beta-SiC, (110) surface plane, 6.2 Å thick hydrogen-passivated film by PBE+D3(BJ) => conduction band minimum below the vacuum level 2.70 eV
periclase (MgO), (110) surface plane, d_slab = 6.0 Å by PBEsol => E_surf 2.27 J m-2 [measured: MgO (Fm-3m): mean surface energy = 1 J/m² (298 K, in vacuum or inert gas)]
CsZrBr3 (cesium zirconium bromide) (space group P63/mmc, #194) by PET-MAD-S 1.6 (machine-learned potential) => V/N 33.1 Å³ per atom
AlSc4N5 (aluminum scandium nitride) (space group I4/mmm, #139) by PBEsol => V/N 10.7 Å³ per atom
VCo2Si6 (vanadium cobalt silicide) (space group P-3m1, #164), As substituting for Si (next to 1 Co, 3 Si and 3 V), sublattice concentration 1/24 by PBE => a-axis lattice constant 3.665 angstrom, c-axis lattice parameter 10.65 angstrom, avg. dopant–NN distance (7 neighbors) 2.542 angstrom, volume change per atom 0.610 %
SrS2 (strontium sulfide) (space group I4/mcm, #140), neutral S vacancy, 24-atom host supercell, S-rich regime by r2SCAN => defect formation energy 1.28 eV
N-melilite (Y2Si3N4O3), (100) surface plane, d_slab = 3.8 Å by LAK (remark: doubtful: it includes the strain energy of another functional's geometry) => E_surf 1.98 J m-2
4H hexagonal Ag, (0001) surface plane, d_slab = 11.7 Å by PBE+D3(BJ) => density of states within about 0.2 eV of the Fermi energy 0.286 states/eV per atom